1. SnSSe [P3m1, No. 156], P3m1 chemical order, 20% hetero-pairs: rev-vdW-DF2 cell volume per atom 25 Å^3/atom
2. Hf3TiN2 [Amm2], -1.2% uniaxial strain along [001]: PET-OMat-S (machine-learned potential) cell volume per atom 15 Å^3/atom